Calculations on Hf2ZrTiS8 in P2/m with r2SCAN+D3(BJ) yield a calculated band gap of 0.77 eV.
Calculations on Zn substituting for Al in RuCuAl in F-43m (1 in 8) with PBE (remark: doubtful) yield a net spin moment of the cell of 0.011 μB and a largest spin moment on one atom of 0.001 μB.